β-Si3N4, pair made of substitutional Mg on the Si site and substitutional P on the Si site, q = -1, point group C1 by RPBE at r²SCAN's lattice (remark: further local modes may be missing) -> smallest bond length r(P–N) at the defect centre 1.576 Å